crystal & symmetry & case & method & D(E) averaged from about 0.2 eV below to about 0.2 eV above E$_F$ [states/eV per atom] \\
\hline
Mo1 Se4 Ta1 & Pmma & ultrathin sheet, 1 layer thick & HISS & 0.351 \\